Relaxed structures from a DFT study of MoO2Br2 adsorbed on Mo(110) precovered with 10.7 NH per nm²

They can include metastable forms and reference structures, such as a clean host or a free molecule. Learned potentials proposed many of the starting structures, and made any amorphous part.

A slab (Br2H12Mo65N12O2), relaxed in rev-vdW-DF2 with the first 32 atoms held:
93
Lattice="10.9074 0 0 -3.6358 10.2836 0 0 0 27.5" pbc="T T F"
Mo 0 0 6
Mo 2.727 0 6
Mo 5.454 0 6
Mo 8.181 0 6
Mo -0.909 2.571 6
Mo 1.818 2.571 6
Mo 4.545 2.571 6
Mo 7.272 2.571 6
Mo -1.818 5.142 6
Mo 0.909 5.142 6
Mo 3.636 5.142 6
Mo 6.363 5.142 6
Mo -2.727 7.713 6
Mo 0 7.713 6
Mo 2.727 7.713 6
Mo 5.454 7.713 6
Mo 0.909 1.285 8.226
Mo 3.636 1.285 8.226
Mo 6.363 1.285 8.226
Mo 9.089 1.285 8.226
Mo 0 3.856 8.226
Mo 2.727 3.856 8.226
Mo 5.454 3.856 8.226
Mo 8.181 3.856 8.226
Mo -0.909 6.427 8.226
Mo 1.818 6.427 8.226
Mo 4.545 6.427 8.226
Mo 7.272 6.427 8.226
Mo -1.818 8.998 8.226
Mo 0.909 8.998 8.226
Mo 3.636 8.998 8.226
Mo 6.363 8.998 8.226
Mo 8.197 0.009 10.405
Mo -0.877 2.498 10.433
Mo 0.929 5.131 10.441
Mo 9.108 5.069 10.442
Mo 2.704 7.761 10.45
Mo -3.607 10.205 10.441
Mo 5.426 0.042 10.488
Mo 1.871 2.544 10.496
Mo 4.523 2.61 10.484
Mo 7.266 2.574 10.471
Mo 6.369 5.14 10.454
Mo 3.625 5.181 10.477
Mo -2.696 7.636 10.464
Mo 0.036 7.693 10.476
Mo 5.46 7.698 10.468
Mo -0.869 10.237 10.467
Mo 0.098 3.45 12.645
Mo 3.728 9.181 12.581
Mo 1.063 0.822 12.677
Mo 9.217 1.175 12.732
Mo 6.429 1.46 12.674
Mo -0.772 6.007 12.668
Mo 4.533 6.617 12.723
Mo 1.803 6.777 12.742
Mo -1.649 8.577 12.706
Mo 3.612 1.705 12.824
Mo 8.284 3.758 12.761
Mo 5.466 4.037 12.783
Mo 2.648 4.206 12.755
Mo 7.35 6.317 12.781
Mo 6.493 8.888 12.766
Mo 0.891 9.416 12.882
N 1.672 2.522 13.692
N 0.897 5.109 13.717
N 0.006 7.662 13.737
N -0.891 10.28 13.797
N 7.635 0.453 13.944
N 10.517 0.222 14.001
N 9.591 2.777 13.997
N 6.768 3.024 13.982
N 8.692 5.372 14.012
N 5.81 5.674 14.013
N 7.794 7.938 14.017
O 4.899 8.219 14.017
N 4.043 3.369 14.073
H 1.728 2.559 14.719
H 0.905 5.159 14.75
H 0.021 7.645 14.767
H -0.917 10.258 14.828
O 1.665 9.421 14.95
H 10.486 0.168 15.027
H 7.759 0.505 14.967
H 9.633 2.746 15.022
H 6.822 2.941 15.003
H 8.72 5.35 15.038
H 5.791 5.708 15.04
H 7.771 7.94 15.043
Mo 3.091 8.382 15.001
H 4.101 3.417 15.098
Br 2.383 6.358 16.329
Br 4.555 9.075 16.968

A slab (H12Mo64N12), relaxed in rev-vdW-DF2 with the first 32 atoms held:
88
Lattice="10.9074 0 0 -3.6358 10.2836 0 0 0 27.5" pbc="T T F"
Mo 0 0 6
Mo 2.727 0 6
Mo 5.454 0 6
Mo 8.181 0 6
Mo -0.909 2.571 6
Mo 1.818 2.571 6
Mo 4.545 2.571 6
Mo 7.272 2.571 6
Mo -1.818 5.142 6
Mo 0.909 5.142 6
Mo 3.636 5.142 6
Mo 6.363 5.142 6
Mo -2.727 7.713 6
Mo 0 7.713 6
Mo 2.727 7.713 6
Mo 5.454 7.713 6
Mo 0.909 1.285 8.226
Mo 3.636 1.285 8.226
Mo 6.363 1.285 8.226
Mo 9.089 1.285 8.226
Mo 0 3.856 8.226
Mo 2.727 3.856 8.226
Mo 5.454 3.856 8.226
Mo 8.181 3.856 8.226
Mo -0.909 6.427 8.226
Mo 1.818 6.427 8.226
Mo 4.545 6.427 8.226
Mo 7.272 6.427 8.226
Mo -1.818 8.998 8.226
Mo 0.909 8.998 8.226
Mo 3.636 8.998 8.226
Mo 6.363 8.998 8.226
Mo -0.883 2.496 10.444
Mo 6.388 5.129 10.441
Mo -2.692 7.639 10.449
Mo 2.704 7.757 10.414
Mo -0.875 10.248 10.441
Mo 7.287 10.208 10.434
Mo 5.444 0.048 10.459
Mo 1.872 2.557 10.5
Mo 4.532 2.617 10.496
Mo 7.273 2.563 10.486
Mo -1.795 5.076 10.456
Mo 0.932 5.138 10.457
Mo 3.637 5.194 10.493
Mo 0.032 7.691 10.463
Mo 5.456 7.694 10.457
Mo 4.535 10.26 10.472
Mo 4.494 6.616 12.608
Mo 1.078 0.841 12.653
Mo 6.434 1.413 12.726
Mo 0.089 3.468 12.668
Mo -0.797 6.019 12.696
Mo 1.778 6.777 12.71
Mo -1.663 8.572 12.69
Mo 6.497 8.935 12.69
Mo 3.697 9.117 12.674
Mo 0.872 9.412 12.705
Mo 9.215 1.196 12.759
Mo 3.63 1.726 12.822
Mo 8.267 3.76 12.773
Mo 5.474 4.017 12.775
Mo 2.636 4.217 12.775
Mo 7.303 6.341 12.764
N 1.67 2.52 13.699
N 0.072 7.717 13.727
N -0.866 10.275 13.744
N 0.904 5.136 13.769
N 10.524 0.219 13.984
N 7.689 0.369 13.986
N 9.59 2.8 14.026
N 6.758 3.009 14.002
N 8.648 5.392 14.016
N 5.737 5.725 13.975
N 7.744 7.964 13.987
N 4.044 3.381 14.081
H 1.724 2.53 14.727
H 0.849 5.171 14.798
H 0.043 7.739 14.759
H -0.905 10.228 14.774
H 10.568 0.158 15.009
H 7.763 0.378 15.008
H 6.807 2.962 15.026
H 8.655 5.36 15.043
H 5.709 5.735 15.001
H 7.739 7.983 15.013
H 9.617 2.781 15.053
H 4.145 3.401 15.104
